According to r2SCAN+rVV10, tetragonal Fr3AlCl6 (space group #84) has a calculated density of 4.79 g/cm^3 and an energy relative to competing phases of 11 meV/atom.